DFT results

(2×1)-reconstructed Si(100) surface with each dimer bearing one H and one OH, the latter always on the same side of the row, and then 3.4 × 10¹⁴ cm⁻² of Cl put in place of OH, recoil ejection of Cl from the surface, kick along the outward normal to the Cl atom, which has 1 Cl-Si bond to the surface and is outermost, 1.18 nm² cell at 0 K
functional: r2SCAN
remark: Bader's method divides the host's own bonds unreliably
pre-recoil average Bader net charge of the silicon atoms bonded to it: 0.63 e